Computed values

Calculations on L12 Au3Ni(111) (9.1 Å slab) with EAM (force field) yield a surface energy of 1.0 J m-2. With r2SCAN+D4, we obtain for GaInAsP(11-20) (P3m1, No. 156) (4.1 Å slab) an electron affinity χ of 3.6 eV. Calculations on GaInCd3GeO8 (Cm, No. 8) with r²SCAN yield a hole eff. mass (directional harmonic avg.) of 1.210 m0. With SevenNet-l3i5 (machine-learned potential), we obtain for Si2GeO6 (C222, No. 21) a V/N of 15 Å3/atom. Calculations on a neutral Ga vacancy (next to 1 As and 3 Sb) in Ga2SbAs (Pmm2) (24-atom cell) with DFT-LDA yield a computed E_gap (HOMO-LUMO) of 0.000 eV. With r²SCAN, we obtain for substitutional W on the Zr site (W_Zr) in tetragonal zirconium trialuminide (25% W doping) a unit-cell parameter a of 3.953 Å, a c-axis lattice parameter of 16.94 Å, an average bond length at the dopant site (12 nearest neighbors) of 2.836 Å and a relative change in volume per atom of -4.022 %. With GGA-PBEsol, we obtain for Ge3Si(11-20) (R3m, No. 160) (7.9 Å film with H-terminated surfaces) a surface energy referenced to the bulk and molecular H2 of 0.316 J m-2. With PET-OMAD-S (machine-learned potential), we obtain for Pb6TeSe2S3 (C2/m, No. 12) a V/N of 28 Å3/atom. With GGA-PBEsol, we obtain for VFeSi2(100) (P21, No. 4) (4.6 Å slab) (remark: doubtful) a DOS near EF (about ±0.2 eV) of 0.798 states/eV per atom. Experimentally, undoped AgBr (Fm-3m) has a band gap of 2.6 eV (optical excitation energy). With r2SCANh, we obtain for substitutional Cl on the Br site (Cl_Br) in wurtzite silver bromide (1/24 substitution) a computed maximum gap around the Fermi energy of 2.290 eV and a computed E_gap (HOMO-LUMO) of 2.290 eV. With PET-MAD-S 1.6 (machine-learned potential), we obtain for Al2InP3 (Imm2, No. 44) a V/N of 22 Å3/atom. Calculations on GaInAlScO6 (R3, No. 146) with SevenNet-l3i5 (machine-learned potential) yield a B0 of 184 GPa. Calculations on an atomically thin sheet of HfSSe (P3m1, No. 156) (2-layer-thick film) with DFT-LDA (remark: doubtful) yield an ionisation energy of 5.9 eV. Calculations on substitutional P on the S site (P_S) in PbS (lead sulfide) (I4/mmm, No. 139) ((001)-oriented, in-plane biaxial strain of -0.5%, 1 of 16 sites doped) with GGA-PBE yield a unit-cell parameter a of 4.228 Å, a c-axis lattice parameter of 5.998 Å, an average bond length at the dopant site (6 nearest neighbors) of 2.935 Å and a relative change in volume per atom of -0.305 %. With GGA-PBEsol, we obtain for Sr2HfZrO6 (I4/m) a V/N of 14 Å3/atom. With vdW-DF-C09, we obtain for AlGa2As2Sb(100) (Pmn21, No. 31) (4.1 Å slab) an electron affinity χ of 3.6 eV.